a-InGaZnO4 (cooling rate 270 K/ps), Ga atom (bonded to 4 O; 3.18 Å from the defect) at interstitial H (charge -1; as a hydroxyl; nearest metals Zn at 2.1 Å, Ga at 2.3 Å, Ga at 2.5 Å, In at 2.9 Å and In at 3.2 Å)
functional: DFT-r2SCAN
remark: such values missed their lab check; a learned potential made the glass; metals trap two of the electrons, and in HSE06 such forms are almost never as stable as charge +1; includes a lasting rearrangement of the glass
⁷¹Ga quadrupolar coupling constant C_Q: 20.6 MHz
quadrupolar asymmetry parameter η_Q: 0.41